| crystal | space group | case | theory | remark | result |
|---|---|---|---|---|---|
| Cu2 Na2 S4 Zr1 | #12 | (010) slab, 3.7 Å slab | MACE-MPA-0 (machine-learned potential) | - | surface energy per unit area 0.32 J/m² |
| As1 S5 Sc6 | #12 | (010) slab, 11.0 Å slab | r²SCAN | - | surface energy per unit area 1.10 J/m² |
| Ag1 S2 | #69 | Cu-on-Ag substitution (Cu_Ag), site fraction 1/10 | r2SCAN+D3(BJ) | - | substitutional energy -0.18 eV |
| N1 Sc2 | - | thin (001)-oriented layer, approximately 7 Å thick, with Al on the outermost Sc sites | PBEsol | - | theoretical band-gap energy 0.00 eV |
| KYO2 | P63/mmc | (11-20) surface, 3.4 Å film | HSE06 | - | surface energy per unit area 0.85 J/m² |
| Li2BrI | Cm | Se substituting for Br (site 1 of 2), 1 in 12 | HSE06 | - | substitutional energy 2.71 eV |
| monoclinic wolframite-type copper tungstate | - | (001) slab, 10.0 Å slab | HSE06 | not the ground state | magnetic moment 0.17 μB/atom |
| Ba1 P1 Ru1 | #129 | - | PBEsol+DMFT | - | largest paramagnetic-state d-shell local moment at long times 0.060 Bohr magnetons; largest instantaneous d-shell moment m_inst 1.425 Bohr magnetons; effective mass enhancement 1.041 |
| Po1 Se3 | #229 | (001) slab, 11.7 Å slab | HSE06 | doubtful | DOS near EF (about ±0.2 eV) 0.411 states/eV per atom |
| CsLaTe2 | R3m | (11-20) surface, 4.7 Å film | SG4 | doubtful: it includes the strain energy of another functional's geometry | surface energy per unit area 0.31 J/m² |
| Co3 Cu1 Nb2 | #40 | (010) slab, 12.3 Å slab | HSE06 | - | DOS near EF (about ±0.2 eV) 0.442 states/eV per atom; spin polarization ratio near the Fermi energy 7.22 %; largest atomic spin magnetic moment 2.163 Bohr magnetons |
| Fe1 Mo1 Ti2 | #123 | (110) slab, 4.3 Å slab | optPBE-vdW | - | theoretical band-gap energy 0.00 eV |